Computed values

We ran DFT (PBEsol) on O diffusion along the Σ11 [11̄0] symmetric tilt boundary with a (113) boundary plane in fcc Rh (remark: the same calculation in r2SCAN missed its lab check) and found that its ΔE_seg (reference: most stable solute site in bulk Rh, negative = segregation favored) is -0.71 eV.